## Nb5Ir in Cmmm
DFT-r2SCAN results
calculated density: 10.57 g/cc
E_hull (compound itself excluded from the hull): 27 meV per atom
cohesive energy per atom: 6.85 eV per atom
N(EF): 0.53 per eV per atom

## AlNiNd(10-10) surface in P-62m, #189, spin-unpolarized
DFT-r2SCAN results
work function Φ: 2.65 eV

## CuIr2La2 in Immm, #71
DFT-r2SCAN results
V/N: 21.4 Å³ per atom

## SnHf3O8(001) surface in P2, #3, against: GaAs
HSE06, as a correction to r2SCAN results
ionisation energy calculated with HSE06: 8.35 eV
E_vac − EC (HSE06): 2.84 eV